Calculated properties

Q: What does r2SCAN-D4//ωB97X-D3(BJ) give for the gas-phase dissociative electron attachment e⁻ + MoO2(Me-amd) → MoO(Me-amd)⁻ + O (Me-amd: N,N'-dimethylacetamidinato) (remark: not checked against measurements; a ground state's spin is unsure)?
A: The thermochemical threshold energy at 0 K is 6.81 eV.

Q: What does PBE0-D3(BJ)//ωB97X-D3(BJ) give for the gas-phase ion-pair formation e⁻ + GeMe2 → GeMe⁺ + CH3⁻ + e⁻ (remark: not checked against measurements; a structure keeps a stray imaginary mode)?
A: The thermochemical threshold energy at 0 K is 9.76 eV.